Calculated properties

At the r2SCAN level, Pd5Se4 (space group P2_1/c) shows a formation energy of -0.33 eV per atom. According to r2SCAN, GaZnBa (space group C2/m) has a formation energy of -0.39 eV per atom. According to r2SCAN, Na2Cd(SO4)2·2H2O (space group P21/c) has an electron mass (along c) of 0.49 m_e, an electron mass (along b) of 0.61 m_e and an electron mass (normal to the bc plane) of 0.68 m_e. According to r2SCAN, Al4PuCe (space group F-43m) has a nearest neighbours (Al–Al) of 2.78 Å, a nearest neighbours (Ce–Al) of 3.27 Å and a nearest neighbours (Pu–Al) of 3.27 Å.